Simulation summary

GGA-PBEsol gives orthorhombic Ga4Zn (Ccce) a ρ_calc of 6.404 g cm⁻³, an avg. NN distance rNN of 2.593 Å, a unit-cell parameter a of 5.664 Å, a unit-cell parameter b of 11.41 Å, a c of 5.526 Å and an avg. NN distance at the Zn site (8 neighbors) of 2.616 Å.
GGA-PBEsol predicts that β′-ZnAg (Pm-3m) has a ρ_calc of 9.486 g cm⁻³, an avg. NN distance rNN of 2.701 Å, a unit-cell parameter a of 3.118 Å and a min. NN distance for Ag of 2.701 Å. As measured, ZnAg (Pm-3m) has a = 3.156 Å (CsCl type).
r²SCAN gives rhombohedral Au4NaSb2 (R-3m) a ρ_calc of 10.96 g cm⁻³, an avg. NN distance rNN of 2.825 Å, a unit-cell parameter a of 4.636 Å, a c of 25.76 Å and a mean first-shell distance at the Au site of 3.078 Å.
GGA-PBE predicts that orthorhombic Pb2Cs2F3I3 (Pmm2) has a ρ_calc of 4.394 g cm⁻³, an avg. NN distance rNN of 2.837 Å, a unit-cell parameter a of 4.990 Å, a unit-cell parameter b of 8.305 Å, a c of 10.19 Å and an avg. NN distance at the F site (2 neighbors) of 2.508 Å.